Simulation summary

| crystal | space group | theory | result |
|---|---|---|---|
| NaGeNbO₅ | P2₁/c, monoclinic | r2SCAN | electric field gradient (EFG) Vzz at sodium nuclei 1.23 ×10²¹ V/m²; EFG asymmetry (Na) 0.29; Na quadrupolar coupling magnitude 3.10 MHz; frequency of the uppermost Na NQR line 1.57 MHz; electric field gradient (EFG) Vzz at germanium nuclei 2.04 ×10²¹ V/m²; EFG asymmetry (Ge) 0.99 |
| KCuTiSe3 | P21/m | r2SCAN | Cu quadrupolar coupling magnitude 7.74 MHz; frequency of the uppermost Cu NQR line 3.91 MHz; electric field gradient (EFG) Vzz at titanium nuclei -2.54 ×10²¹ V/m²; EFG asymmetry (Ti) 0.22; Ti quadrupolar coupling magnitude 15.2 MHz; frequency of the uppermost Ti NQR line 3.24 MHz |
| Rh₆Ir₂Zn | C2/m, monoclinic | r2SCAN | 4d-projected electron count per Rh site in the occupied bands 8.2; DOS-weighted average of E − EF over occupied Rh 4d states -3.10 eV; 5d-projected electron count per Ir site in the occupied bands 7.9; DOS-weighted average of E − EF over occupied Ir 5d states -3.52 eV; 3d-projected electron count per Zn site in the occupied bands 10; DOS-weighted average of E − EF over occupied Zn 3d states -7.33 eV |
| La₂WO₆ | P2₁2₁2₁, orthorhombic | r2SCAN | a-axis hole effective mass 6.5 m_0; mh* along c 9.7 m_0; hole eff. mass (b direction) 14 m_0 |